Within HSE06, Sr2GeO4 (I4/mmm) is found to have a volume of 13.0 Å³/atom.

Within vdW-DF2, neutral V_Au in tetragonal Au₂Nb₅ (No. 139) (35-atom cell, Nb-rich) (remark: doubtful: it includes the strain energy of another functional's geometry) is found to have a defect formation energy of 0.21 eV.

tetragonal Al₄Se₃TeZr₄ (No. 107) was studied in SCAN+rVV10, where its density of states within about 0.4 eV of the Fermi level equals 0.662 states/eV per atom.

Within PET-OMat-S (machine-learned potential), tetragonal Au₂Hf₂In (No. 136) is found to have an energy of formation of -0.47 eV/atom.

A (100) slab of orthorhombic Ag₄Al₃ (No. 71) (7.6 Å film) was studied in MACE-MPA-0 (machine-learned potential), where its surface energy equals 0.88 J/m2.

Within PBEsol+D3, CsRb2Ag3Bi2 (R-3m) is found to have a mean electron mass of 0.22 m_e.

Within r2SCAN, Mg_Sc (site 1 of 3) in tetragonal GaN₇Sc₆ (No. 139) (16.7% Mg) is found to have a lattice constant a of 3.154 Å, a lattice constant c of 31.00 Å, a mean distance from the doped site to its 6 nearest neighbours of 2.213 Å and a change in volume per atom of -1.159 %.

Within HSE06, tetragonal Au₅Ru₄ (No. 139) is found to have a density of states within about 0.4 eV of the Fermi level of 0.742 states/eV per atom.

Within r2SCAN+D3(BJ), a sheet of CoAsO4 (C2/m) (1 layer) (remark: doubtful) is found to have a hole mass (harmonic mean over directions) of 4.734 m_e.

A free-standing 2D crystal of monoclinic BrCaO (No. 12) (3 layers) was studied in rVV10, where its electron affinity equals 5.05 eV.

AuSnBi2 (Pmmn) was studied in r2SCAN, where its energy of formation equals 0.04 eV/atom.

orthorhombic AsIn₃P₂ (No. 31) was studied in MACE-MPA-0 (machine-learned potential), where its energy of formation equals -0.24 eV/atom.

Within HSE06+D3(BJ), neutral Oᵢ in trigonal HfS₈SnTi₂ (No. 156) (36-atom cell) (remark: doubtful: the cells may differ in a second way, such as a distortion that only some of them made, so their differences needn't come from the stated change) is found to have a theoretical widest gap near the Fermi level of 1.435 eV and a theoretical gap between filled and empty levels of 1.435 eV.

Sn_P (site 1 of 2) in trigonal As₃In₆P₂Sb (No. 156) (1 in 6) was studied in r2SCAN-L (remark: doubtful: it includes the strain energy of another functional's geometry), where its substitution energy equals 0.64 eV.

monoclinic CaCu₃Ge₂O₁₂Si₂ (No. 12) was studied in PBEsol, where its shear modulus (Hill average) equals 146.7 GPa, its Young's modulus (Hill average) equals 365.2 GPa, its highest zone-centre vibration of the computed cell equals 738.3 cm⁻¹, its largest spin moment on one atom equals 0.619 μB, its energy of mixing from CaCu3Ge4O12 and CaCu3Si4O12 in the Im-3 structure equals 8.129 meV/atom and its Poisson's ratio (Hill average) equals 0.245.

Within PBEsol, a thin (112̄0)-oriented layer of CoCu₃Ni (about 7 Å thick, with Ir for the outermost Co) is found to have a mean distance to the nearest neighbour of 2.412 Å, a height between the outermost atoms of 6.256 Å and a distance from a replaced site to the nearest atom of the rest of the film of 2.388 Å.